formula; space group; system; functional; V/N [Å3/atom]
TiAlSi; P3212; -; PET-OMat-S (machine-learned potential); 15.4
KYIn2I5Cl; #1; -; DFT (LDA); 39.3
Hg4CdSe2Te3; #44; biaxial ε∥ = -0.5%, (010) plane; DFT (r2SCAN); 32.8
ZnNbPt2; #123; -; PET-OMAD-S (machine-learned potential); 14.9
CGeSi4; #44; -; PET-OMAD-S (machine-learned potential); 16.6
LaBS3; #12; -; optB88-vdW; 19.7
Ca2PdCuAl4; Amm2; -; DFT-PBEsol; 19.0
Ta2WZn; #123; -; DFT-PBEsol; 16.1
InPS3Se; #1; -1.5% [001] uniaxial strain; PET-OMAD-S+D3(BJ) (machine-learned potential); 22.8
SrPbZnO2ICl; #8; -; HISS+SOC; 23.5
Mg2Rh3In; #65; -0.75% [100] uniaxial strain; hybrid DFT (HSE06); 15.2
MgYSiGe2; #156; -; hybrid DFT (HSE06); 21.5